Computed values

When the reaction C-H* + RuO4 → C-(RuO4·H)* at a full inhibitor layer of (dimethylamino)trimethylsilane (bound by SiMe3(NMe2) + H* → SiC3H9* + C2H7N; 0.7 per nm²) on methylated amorphous SiO2 (a model of SiOCH), with 2.8 Si-CH3 and 1.4 OH per nm² (1.45 nm² cell, gas at 10 Pa) is calculated with transition-state theory on ωB97M-V//r2SCAN+rVV10 (remark: not checked against measurements; its electronic state is in doubt; one patch of a glass that a learned potential made; the slab may have a lower form; with estimated vibrations), the Arrhenius activation energy at 250 °C, relative to the adsorbed state is 1.26 eV, the log10 of the surface reaction rate constant relative to the adsorbed state, k in s⁻¹, T = 250 °C is -0.3, the log10 of the reverse rate constant in s⁻¹ at 250 °C is -13.5 and the log10 of the site-normalised forward rate (s⁻¹) at 250 °C, reverse step neglected is -6.9.